* Mn2Al5 (P63/mmc): r2SCAN mean atomic volume 14.6 Å³/atom
* SnSi6 (P-3m1): r2SCAN mean atomic volume 21.3 Å³/atom